Calculated properties

formula; space group; functional; elastic stiffness c33 [GPa]; elastic stiffness c44 [GPa]; directionally averaged bare plasma frequency [eV]; Drude ħω_p (ab-plane component) [eV]; Drude plasma energy ħω_p along the c axis [eV]; directionally averaged resistivity–mean free path product [10⁻¹⁶ Ω m²]
Y₂Ru₃Cu; R3̄m; DFT (PBEsol); 239.5; 50.29; 3.904; 4.147; 3.368; 11.62